When RhGe2 (#140) is calculated with optB88-vdW, the elastic stiffness c33 is 219.5 GPa, the elastic stiffness c44 is 24.86 GPa, the Poisson's ratio (Hill) is 0.329, the speed of sound (longitudinal, polycrystalline) is 4.687 km s⁻¹, the speed of sound (shear waves, polycrystal) is 2.365 km s⁻¹ and the Debye characteristic temperature from elastic data is 308.5 K.

We ran DFT-r2SCAN on trirutile-type MgBi2O6 (+3% uniaxial strain along [001], other dimensions held) (remark: without LO-TO splitting) and found that its highest Γ-point phonon frequency is 641 cm^-1.